First-principles data

Compound	System	Functional	Remark	Quadrupole coupling C_Q of ¹⁷O [MHz]
amorphous InGaZnO4	O atom (bonded to 3 In and 1 Ga; 2.62 Å from the defect) at an O vacancy (charge 0; the missing O was bonded to 2 In and 1 Zn; nearest metals Zn at 1.7 Å, In at 1.8 Å, In at 2.2 Å, Zn at 2.7 Å and Zn at 3.1 Å)	HSE06 on r2SCAN geometries	such values missed their lab check; a learned potential made the glass	-1.66